Calculated properties

| Formula | Space group | System | Method | Cell volume per atom [Å³ per atom] |
|---|---|---|---|---|
| K4Ag2AsP | Amm2 | 1 + 1 superlattice | PBE | 30 |
| MnNPSn | P3m1 | - | PET-OMat-S (machine-learned potential) | 17 |